Calculated properties

Compound, Symmetry, System, Theory, Remark, Result
WVO₅, I4mm, -, PET-MAD-S 1.6 (machine-learned potential), without LO-TO splitting, top optical phonon 984 cm⁻¹
wurtzite cadmium selenide, P6₃mc, -1.6% (0001) biaxial strain, DFT (PBEsol), -, strain normal to the (0001) plane 1.473 %
TiSnBa₂O₆, P4/mmm, +4.5% (001) biaxial strain, rigid-ion Morse (force field), -, volume 14 Å³ per atom
In₄NPAs₂, R3m, [0001] axis strained uniaxially by -1.5%, DFT (LDA), -, volume 23 Å³ per atom
Ba₂H₃NO₆, P-62m, -, GW (G₀W₀@PBE), -, theoretical band gap 5.8 eV
ordered SrHf₀.₅Ti₀.₅O₃, I4/m, +1.2% (001) biaxial strain, DFT (PBEsol), -, lattice constant a 5.668 Å; lattice constant c 7.986 Å; density 6.442 g/cm³; mean distance to the nearest neighbour 2.105 Å; shortest distance from Ti to its first shell of neighbours 1.945 Å; longest distance from Ti to its first shell of neighbours 1.980 Å
Zn₃CdMg₂O₆, Cm, [001] axis strained uniaxially by -0.75%, DFT (r2SCAN), doubtful: two programs disagree under PBEsol, hole mass (harmonic mean over directions) 0.911 m_e
NiPd, P-6m2, antiferromagnetic order between adjacent (10-10) planes, DFT (PBE), -, volume 13 Å³ per atom